Computed values

Calculations on bismuth at the tungsten position (Bi_{W}) in NbWMo6 in P4/mmm (1 in 4) with HSE06 yield a density of states within about 0.4 eV of the Fermi energy of 0.419 states/eV per atom.

With HSE06, we obtain for BaPb2C2O6F2 in R-3m (remark: doubtful: it includes the strain energy of another functional's geometry) an enthalpy of formation of -2.01 eV/atom.

Calculations on a (101) slab of Pd4Bi3 in I4/mmm (3.5 Å film) with HSE06 (remark: doubtful) yield a WF of 4.56 eV.

Calculations on a neutral oxygen interstitial defect (O_{i}) in YIn7 in Fm-3m (32-atom cell, Y-rich) with MACE-MPA-0 (machine-learned potential) yield a ΔE_f of -2.93 eV.